Calculated properties

Q: What does DFT (LDA) give for rhombohedral Fe2Co3 (space group R-3m, #166) (remark: not the ground state)?
A: The average DOS within approximately ±0.2 eV of the Fermi level is 1.596 states/eV per atom, the spin polarisation near the Fermi level is -4.22 % and the maximum spin magnetic moment on a single atom is 1.653 μ_B.

Q: What does N12 give for monoclinic MgAgInSe2S (space group Cm, #8)?
A: The harmonic mean of the directional hole effective masses is 0.883 m_0, the VRH shear modulus G is 15.96 GPa, the E_VRH is 43.31 GPa, the highest zone-center phonon frequency of the computed cell is 309.4 cm⁻¹, the Voigt-Reuss-Hill Poisson ratio ν_VRH is 0.357 and the longitudinal sound speed in the polycrystalline material is 3.901 km s⁻¹.